According to TASK, zinc-blende CdTe (F-43m) (+3.38% shear strain between [001] and [110]) has a calculated direct band gap of 1.812 eV. Experimentally, unstrained CdTe (F-43m) has a band gap of 1.45 eV (298 K).

According to HSE06, hexagonal RbLa2TlSe4 (P-6m2, no. 187) (same cell size and shape as RbY2TlSe4) has a calculated energy gap of 2.25 eV.

According to AM05, orthorhombic TiAu5 (Cmmm, no. 65) has a DOS near E_F (about ±0.2 eV) of 0.789 states/eV per atom, a spin polarisation in the vicinity of the Fermi level of 26.91 % and a maximum spin magnetic moment on a single atom of 0.441 μ_B.

According to PBEsol, orthorhombic LaYNiCu (Amm2, no. 38) has a lowest zone-centre optic mode frequency (negative when imaginary) of 94.29 cm⁻¹, a λ of 0.633 and an electron mean free path λ (300 K) of 2.906 nm.